First-principles data

formula & symmetry & system & functional & atomic volume [Å³ per atom] \\
\hline
Sn2SSe & R-3m & - & PET-OMAD-S (machine-learned potential) & 24.9 \\
SmSbTe & P4/nmm & +2% isotropic strain within the (110) plane & MACE-MPA-0 (machine-learned potential) & 30.5 \\